Calculated properties

[PBE+D3(BJ)] YOI [P4/nmm], atomically thin sheet, 2 layers: cleavage energy = 0.30 J/m²
[PET-MAD-S 1.6+D3(BJ) (machine-learned potential)] MoPBr [P6₃mc], atomically thin sheet, 4 layers: cleavage energy = 0.59 J/m²
[PET-OMat-S+D3(BJ) (machine-learned potential)] Sn₂GeSSe₅ [Cm], atomically thin sheet, 1 layer: cleavage energy = 0.35 J/m²
[DFT-LDA] SnGeBi4Te8 [C2/m], sheet, 1 layer: cleavage energy = 0.34 J/m²
[PET-MAD-S 1.6+D3(BJ) (machine-learned potential)] Nb4SiTe4 [Pbam], sheet, 1 layer: cleavage energy = 0.37 J/m²
[rev-vdW-DF2] Ge₂SSe [Pmc2₁], atomically thin sheet, 1 layer: cleavage energy = 0.49 J/m²
[r2SCAN+rVV10] H2NiO2 [P-3m1], sheet, 2 layers: cleavage energy = 0.72 J/m²
[rev-vdW-DF2] orpiment (As₂S₃) [P2₁/c], atomically thin sheet, 2 layers: cleavage energy = 0.38 J/m²
[r2SCAN+rVV10] Bi₃SbTe₆ [Pm], atomically thin sheet, 2 layers: cleavage energy = 0.30 J/m²
[DFT-LDA] FeCoTe₂ [P4̄m2], atomically thin sheet, 2 layers (remark: doubtful): cleavage energy = 0.50 J/m²
[PET-OMAD-S+D3(BJ) (machine-learned potential)] WMoS₄ [Cm], atomically thin sheet, 2 layers: cleavage energy = 0.94 J/m²
[PBE+D3(BJ)] 1T-HfSe2 [P-3m1], sheet, 1 layer: cleavage energy = 0.43 J/m²
[DFT-LDA] BiSbSeTe₂ [R3m], atomically thin sheet, 3 layers: cleavage energy = 0.30 J/m²
[PBE+D3(BJ)] WMoS3Se [Cm], sheet, 1 layer: cleavage energy = 0.55 J/m²
[PBE+D3(BJ)] GeSSe [P3m1], sheet, 4 layers: cleavage energy = 0.39 J/m²
[rev-vdW-DF2] WMoO6 [Amm2], sheet, 3 layers: cleavage energy = 0.31 J/m²
[PBE+D3(BJ)] 3R-WS2 [R3m], sheet, 5 layers: cleavage energy = 0.58 J/m²
[DFT-LDA] MnBi2Te4 [R-3m], sheet, 1 layer: cleavage energy = 0.27 J/m²
[PET-OMAD-S+D3(BJ) (machine-learned potential)] SnO [Pmn21], sheet, 1 layer: cleavage energy = 0.60 J/m²
[r2SCAN+D3(BJ)+SOC] Hf₂S₃Se [Cm], atomically thin sheet, 2 layers: cleavage energy = 0.34 J/m²
[rVV10] TaSnTe4 [P2/m], sheet, 1 layer: cleavage energy = 0.43 J/m²
[r2SCAN+rVV10] Mo₂Te₃S [Cm], atomically thin sheet, 3 layers: cleavage energy = 0.38 J/m²
[MACE-MPA-0+D3(BJ) (machine-learned potential)] HfTiN₂Cl₂ [P2₁/m], atomically thin sheet, 2 layers: cleavage energy = 0.30 J/m²
[DFT-LDA] gray As [R-3m], sheet, 1 layer: cleavage energy = 0.50 J/m²
[SevenNet-0+D3(BJ) (machine-learned potential)] Sn₅ZnO₆ [Pmm2], atomically thin sheet, 2 layers: cleavage energy = 0.43 J/m²
[rVV10] Ga₂TeSe [R3m], atomically thin sheet, 2 layers: cleavage energy = 0.35 J/m²
[DFT-LDA] NiClI [R3m], sheet, 2 layers (remark: doubtful): cleavage energy = 0.76 J/m²
[PBE+D3(BJ)] AgAlCl₄ [C2/m], atomically thin sheet, 3 layers: cleavage energy = 0.22 J/m²
[r2SCAN+D3(BJ)] 4H-CdI₂, atomically thin sheet, 3 layers: cleavage energy = 0.20 J/m²
[PBE+D3(BJ)] HfSSe [P2/m], atomically thin sheet, 2 layers: cleavage energy = 0.42 J/m²
[DFT-LDA] C [R3̄m], atomically thin sheet, 3 layers (remark: doubtful: the k-mesh, or the interpolation on it, may be too coarse): cleavage energy = 0.26 J/m²
[r2SCAN+rVV10] BiScSTe2 [R3m], sheet, 1 layer: cleavage energy = 0.44 J/m²